Simulation summary

CaSn2As2 (R-3m) (start: HSE06) was studied in G₀W₀@HSE06 with spin-orbit coupling, where its G0W0 class margin equals 0.01 eV and its signed inversion gap at the G0W0 level (negative when bands are inverted) equals 0.01 eV. Within G₀W₀@HSE06 with spin-orbit coupling, hexagonal Ba3SnO (P6_3/mmc) (start: HSE06) is found to have a G0W0 class margin of 0.63 eV, a signed inversion gap at the G0W0 level (negative when bands are inverted) of 0.63 eV and a lasting inversion energy from one-shot GW of 0.63 eV. Bi (P-3m1) (start: HSE06) was studied in G₀W₀@HSE06 with spin-orbit coupling, where its G0W0 class margin equals 0.71 eV, its signed inversion gap at the G0W0 level (negative when bands are inverted) equals -2.28 eV and its lasting inversion energy from one-shot GW equals -0.71 eV. Within G₀W₀@HSE06 with spin-orbit coupling, rhombohedral InGeTe (R-3m) (start: HSE06) is found to have a G0W0 class margin of 0.31 eV, a signed inversion gap at the G0W0 level (negative when bands are inverted) of -0.31 eV and a lasting inversion energy from one-shot GW of -0.31 eV. cubic NaIn4GeSb3 (P-43m) (start: HSE06) was studied in G₀W₀@HSE06 with spin-orbit coupling, where its G0W0 class margin equals 0.10 eV, its signed inversion gap at the G0W0 level (negative when bands are inverted) equals -0.10 eV and its lasting inversion energy from one-shot GW equals -0.10 eV. monoclinic SrCaAg2Bi2 (P2_1/m) (start: HSE06) was studied in G₀W₀@HSE06 with spin-orbit coupling, where its G0W0 class margin equals 0.47 eV, its signed inversion gap at the G0W0 level (negative when bands are inverted) equals -0.47 eV and its lasting inversion energy from one-shot GW equals -0.47 eV. Within G₀W₀@HSE06 with spin-orbit coupling, tetragonal BaIrGa (P4/nmm) (start: HSE06) is found to have a G0W0 class margin of 0.42 eV, a signed inversion gap at the G0W0 level (negative when bands are inverted) of 0.42 eV and a lasting inversion energy from one-shot GW of 0.42 eV. Within G₀W₀@HSE06 with spin-orbit coupling, tetragonal CdIn2GeAs4 (I-42m) (start: HSE06) is found to have a G0W0 class margin of 0.46 eV and a signed inversion gap at the G0W0 level (negative when bands are inverted) of 0.46 eV. Within G₀W₀@HSE06 with spin-orbit coupling, monoclinic NaSrAuHgAs2 (P2_1/m) is found to have a G0W0 class margin of 0.35 eV. rhombohedral GeTe (R-3m) (start: HSE06) was studied in G₀W₀@HSE06 with spin-orbit coupling, where its G0W0 class margin equals 0.24 eV, its signed inversion gap at the G0W0 level (negative when bands are inverted) equals 0.24 eV and its lasting inversion energy from one-shot GW equals 0.24 eV. orthorhombic Na3CdBiO (Cmcm) (start: HSE06) was studied in G₀W₀@HSE06 with spin-orbit coupling, where its G0W0 class margin equals 0.31 eV, its signed inversion gap at the G0W0 level (negative when bands are inverted) equals -0.31 eV and its lasting inversion energy from one-shot GW equals -0.31 eV. orthorhombic Mg2Cd4Ge3 (Immm) (start: HSE06) was studied in G₀W₀@HSE06 with spin-orbit coupling, where its G0W0 class margin equals 0.14 eV, its signed inversion gap at the G0W0 level (negative when bands are inverted) equals -0.14 eV and its lasting inversion energy from one-shot GW equals -0.14 eV.